{"compound": "MoSSe", "space_group": "P3m1", "system": "Re(Mo) center (next to 3 S and 3 Se), on 1 of 12 sublattice sites", "method": "r²SCAN+D3(BJ)", "length of lattice vector a [Å]": 3.236, "cell length c [Å]": 18.93, "mean dopant-site bond length (CN = 6) [Å]": 2.450, "change in cell volume per atom [%]": -0.151}
{"compound": "YPSe₄", "system": "freestanding sheet", "method": "HSE06 hybrid DFT", "VBM depth below vacuum [eV]": 6.65}
{"compound": "Sr₂N₂Cl", "space_group": "C2/c", "method": "r2SCAN meta-GGA", "D(E) averaged from about 0.2 eV below to about 0.2 eV above EF [states/eV per atom]": 0.402}
{"compound": "LaIr₂GaGe", "space_group": "P4/nmm", "system": "(100) surface, 12.6-Å-thick slab", "method": "HISS", "calculated electronic band gap [eV]": 0.00}
{"compound": "Cd₃ZnS₃Te", "space_group": "P1", "system": "Vac(Te)⁰ center (next to 2 Cd and 2 Zn), 32 atoms/cell", "method": "HISS", "calculated widest gap in the density of states around EF [eV]": 2.144, "calculated E_LUMO − E_HOMO [eV]": 2.144}
{"compound": "La₃GaAl₃", "space_group": "P-1", "method": "r2SCAN meta-GGA", "remark": "doubtful: the cells may differ in a second way, such as a distortion that only some of them made, so their differences needn't come from the stated change", "length of lattice vector a [Å]": 4.729, "lattice constant b [Å]": 6.060, "cell length c [Å]": 14.18}
{"compound": "TiSi₄TaC₆", "space_group": "P3m1", "system": "Ge(Si) center (site 1 of 4), on 1 of 16 sublattice sites", "method": "r2SCAN meta-GGA", "substitution energy [eV]": 1.25}
{"compound": "Sc₂RuPd", "space_group": "P4/mmm", "method": "r2SCAN meta-GGA", "formation energy per atom [eV/atom]": -0.87}
{"compound": "Pt₂Sn₅", "system": "slab cut parallel to the (10-11) plane, film thickness ~8 Å", "method": "r2SCAN meta-GGA", "D(E) averaged from about 0.2 eV below to about 0.2 eV above EF [states/eV per atom]": 0.401}
{"compound": "D019 WIr₃", "space_group": "P6₃/mmc", "system": "Fe(W) center, on 1 of 6 sublattice sites", "method": "r2SCAN meta-GGA", "substitution energy [eV]": 0.55}
{"compound": "Sc₄SbTe₃S", "space_group": "Cm", "method": "r2SCAN meta-GGA", "formation energy per atom [eV/atom]": -1.51}
{"compound": "Hf₂ZrC₂N", "space_group": "P3m1", "system": "B(C) center (next to 6 Hf), doped with 25% boron", "method": "SCAN", "D(E) averaged from about 0.4 eV below to about 0.4 eV above EF [states/eV per atom]": 0.220}